Computed values

crystal & case & functional & remark & ZPE correction to the reaction energy (separated reactants → product) [eV] \\
\hline
H-terminated Si$_{0.5}$Ge$_{0.5}$(100)-(2×1) surface with one H per dimer atom & etch step H(g) → H (on its neighbour Si), with the surface's Ge-Si parted (the first reaction of H• near the Ge-Si back bond of (*Si)2(*SiH)GeH), near the site: one Si atom starts bonded to Si at 2.35, Ge at 2.38, Ge at 2.40, Ge at 2.41 Å, 1.22 nm² cell & r2SCAN+rVV10 & one random arrangement of the alloy & 0.19 \\